{"compound": "ZrHf3O8", "space_group": "Amm2, orthorhombic", "system": "neutral O vacancy (site 1 of 6), 24-atom supercell, referenced to the pure elements", "method": "PBE", "remark": "doubtful: it includes the strain energy of another functional's geometry", "formation energy [eV]": 6.10}